Computed values

BaMo4O8(PO4)2 (I-42m), Nb-on-Mo substitution | r²SCAN with HSE06 band edges | ε(0/+1) − E_v: 0.99 eV | E_c − ε(0/+1): 2.23 eV | ε(-1/0) − E_v: 2.24 eV | E_c − ε(-1/0): 0.98 eV